Compound	System	Method	Remark	Result
N on O's site in amorphous InGaZnO4	at an O site originally bonded to Ga at 1.85 Å, Zn at 2.05 Å, In at 2.16 Å, In at 2.55 Å	DFT (r2SCAN)	a learned potential made the glass; not checked against measurements, and a related check on crystals missed; the RPA puts such levels lower in energy; one site in one model	(1+/1−) level's depth below the conduction band minimum 0.66 eV
interstitial O<sub>2</sub> molecule in a-GaZnO with Ga:Zn = 1:1	site beside a cavity, triplet O<sub>2</sub> when q = 0, metal-bonded through only one O, O–Zn bond length 2.39 Å	HISS	a learned potential made the glass; not checked against measurements, and a related check on crystals missed; one site in one model	(0/2−) level's depth below the conduction band minimum 1.48 eV; (0/1−) level's depth below the conduction band minimum 1.36 eV; (1−/2−) level's depth below the conduction band minimum 1.61 eV
N dopant at the O site of amorphous Ga-Zn-O with cation ratio Ga:Zn = 1:5	site: O, original bonds: O–Ga 1.80 Å, O–Ga 1.82 Å, O–Zn 1.96 Å	DD-PBE0	a learned potential made the glass; not checked against measurements, and a related check on crystals missed; a single hole may be bound too weakly; one site in one model; includes a lasting rearrangement of the glass	(1+/0) level's depth below the conduction band minimum 2.20 eV; (1+/0) level relative to the valence band maximum 1.45 eV
interstitial O in amorphous In-Ga-Zn oxide (In:Ga:Zn = 1:1:2)	at a site where it rests at charge 0 as a peroxide ion, with O bonded to Ga at 1.96 Å, Zn at 2.06 Å, and O bonded to Ga at 1.88 Å, Zn at 1.93 Å	DFT (r2SCAN)	a learned potential made the glass; not checked against measurements, and a related check on crystals missed; a single hole may be bound too weakly; one site in one model; the holes would rather be in the valence band	(0/1−) level's depth below the conduction band minimum 1.57 eV; (0/1−) level relative to the valence band maximum -0.25 eV
interstitial O<sub>2</sub> molecule in a-InGaO with In:Ga = 1:2	at the edge of a void, settling at charge 0 as a triplet O<sub>2</sub> molecule attached by a 2.48 Å O–In bond, the remaining O having zero metal coordination	HSE06 (relaxed in HSE06)	a learned potential made the glass; not checked against measurements, and a related check on crystals missed; one site in one model	(0/2−) level's depth below the conduction band minimum 0.82 eV; (0/1−) level's depth below the conduction band minimum 0.84 eV; (1−/2−) level's depth below the conduction band minimum 0.79 eV
Cl on O's site in amorphous In-Ga oxide (In:Ga = 3:1)	mean over sites	DFT (r2SCAN)	a learned potential made the glass; not checked against measurements; some sites trap no further electrons; some of its traps are shallow in r2SCAN, and may ionise in a larger cell	(1+/1−) level's depth below the conduction band minimum -0.95 eV
N dopant at the O site of amorphous In-Zn-O with cation ratio In:Zn = 2:1	O site, originally CN = 4 with r(Zn–O) = 1.94, 2.03 Å and r(In–O) = 2.19, 2.20 Å	DD-PBE0	a learned potential made the glass; not checked against measurements, and a related check on crystals missed; a single hole may be bound too weakly; one site in one model	(1+/0) level's depth below the conduction band minimum 0.69 eV; (0/1−) level's depth below the conduction band minimum 0.84 eV; (1+/0) level relative to the valence band maximum 1.85 eV; (0/1−) level relative to the valence band maximum 1.71 eV
H_i defect in amorphous In-Ga oxide, cation ratio In:Ga = 1:1	180-atom supercell, sample 4	hybrid DFT (HSE06)	a learned potential made the glass; not checked against measurements; the RPA puts such levels lower in energy	conduction band minimum minus the (+1/-1) transition level from the lowest formation energy over sites in each charge state (only the hydride included for -1) -0.87 eV; energy separation E<sub>C</sub> − E<sub>T</sub> for the +1/-1 transition between the lowest-energy sites of the two charge states -0.28 eV
N on O's site in amorphous Ga-Zn oxide (Ga:Zn = 5:1)	at an O site originally bonded to Ga at 1.87 Å, Ga at 1.93 Å, Ga at 1.95 Å	hybrid DFT (HSE06)	a learned potential made the glass; not checked against measurements, and a related check on crystals missed; the RPA puts such levels lower in energy; one site in one model	(1+/1−) level's depth below the conduction band minimum 1.40 eV
an interstitial O2 molecule in amorphous Ga-Zn oxide (Ga:Zn = 2:1)	at a site beside a void where it rests at charge 0 as a triplet O2 molecule, with O bonded to Zn at 2.34 Å, Zn at 2.48 Å, and O bonded to Zn at 2.37 Å	hybrid DFT (HSE06)	a learned potential made the glass; not checked against measurements, and a related check on crystals missed; one site in one model; includes a lasting rearrangement of the glass	(0/2−) level's depth below the conduction band minimum 1.18 eV; (0/1−) level's depth below the conduction band minimum 1.61 eV; (1−/2−) level's depth below the conduction band minimum 0.76 eV
oxygen vacancy (V_O) in amorphous indium gallium zinc oxide with In:Ga:Zn = 10:1:1	177-atom supercell, sample 7	hybrid DFT (HSE06)	a learned potential made the glass; not checked against measurements; the RPA puts such levels lower in energy	energy separation E<sub>C</sub> − E<sub>T</sub> for the +2/0 transition between the lowest-energy sites of the two charge states -0.41 eV
F dopant at the O site of amorphous In-Zn-O with cation ratio In:Zn = 1:3	site-averaged value	DD-PBE0	a learned potential made the glass; not checked against measurements; some sites trap no further electrons; some of its traps are shallow in r2SCAN, and may ionise in a larger cell	(1+/1−) level's depth below the conduction band minimum -0.90 eV
N on O's site in amorphous In-Zn oxide (In:Zn = 5:1)	at an O site originally bonded to Zn at 1.86 Å, Zn at 1.98 Å, In at 2.04 Å	DD-PBE0	a learned potential made the glass; not checked against measurements, and a related check on crystals missed; one site in one model	(1+/1−) level's depth below the conduction band minimum 0.27 eV; (1+/1−) level relative to the valence band maximum 2.27 eV
H at an interstitial site in amorphous In-Ga-Zn oxide (In:Ga:Zn = 4:1:1 at. ratio)	174-atom supercell, sample 6	DFT (r2SCAN)	a learned potential made the glass; not checked against measurements; the RPA puts such levels lower in energy; the trap may ionise in a larger cell	energy separation E<sub>C</sub> − E<sub>T</sub> for the +1/-1 transition between the lowest-energy sites of the two charge states -0.74 eV
N on O's site in amorphous Ga2O3	at an O site originally bonded to Ga at 1.86 Å, Ga at 1.89 Å, Ga at 1.96 Å	DFT (r2SCAN)	a learned potential made the glass; not checked against measurements, and a related check on crystals missed; a single hole may be bound too weakly; one site in one model	(1+/0) level's depth below the conduction band minimum 1.95 eV; (0/1−) level's depth below the conduction band minimum 1.22 eV; (1+/0) level relative to the valence band maximum 0.46 eV; (0/1−) level relative to the valence band maximum 1.19 eV
H at an interstitial site in amorphous In-Ga-Zn oxide (In:Ga:Zn = 1:4:1 at. ratio)	site-averaged value	HISS	a learned potential made the glass; not checked against measurements	E<sub>c</sub> − E(+1/-1) (q = -1: hydride only) -0.22 eV